compound; theory; remark; result
YB4(110) [P4/mbm] grown on Ta3N5(001) [Cmcm]; r2SCAN+rVV10; this method failed a lab check: work of separation; work of separation 3.46 J/m²
Fm-3m Al(111) on P-1 Bi4O7(100), fit 2; r2SCAN+rVV10; this method failed a lab check: work of separation; work of separation 2.77 J/m²
ZrSe3(001) [P2_1/m] grown on InSb(110) [F-43m]; r2SCAN+rVV10; -; "work of separation 0.202 J/m²; shortest distance across 2.70 Å; interface dipole 0.941 eV"
LaTe(100) [Fm-3m] grown on AlInN2(010) [Pmc2_1] [wurtzite (10-10)]; r2SCAN+rVV10; this method failed a lab check: work of separation; work of separation 1.60 J/m²